Calculations on ordered InSe0.5S0.5 (space group P-6m2, hexagonal) with PET-OMAD-S+D3(BJ) (machine-learned potential) yield an arithmetic mean of the Voigt and Reuss shear moduli of 18.14 GPa, a Hill-averaged Young's modulus of 46.96 GPa, an elastic constant C11 of 73.53 GPa, an elastic constant C12 of 30.90 GPa, an elastic constant C13 of 19.45 GPa and an elastic constant C33 of 60.06 GPa.